Simulation summary

Q: What does r²SCAN+rVV10 give for a vacuum-separated Hf$_{0.5}$Zr$_{0.5}$O$_2$ (011) slab containing 8 cation planes and constructed from the non-centrosymmetric orthorhombic structure (space group Pca2_1) (polar axis along c, alternating Hf and Zr planes, 3 H$_2$O adsorbed per 37 Å² surface cell on each side) (remark: not checked against measurements)?
A: The effective coordination number in cation layer 7 (counted from the polarization's positive face) is 6.6 and the effective coordination number in cation layer 8 (counted from the polarization's positive face) is 6.3.

Task: estimate the r²SCAN+rVV10 result for a vacuum-separated ZrO$_2$ (101) slab containing 8 cation planes and constructed from the non-centrosymmetric orthorhombic structure (space group Pca2_1) (polar axis [001], adsorbed species: OH⁻ (positive face) and H⁺ (negative face), 1 each per 37 Å²) (remark: not checked against measurements).
Answer: effective coordination number in cation layer 7 (counted from the polarization's positive face) 6.4 and effective coordination number in cation layer 8 (counted from the polarization's positive face) 5.0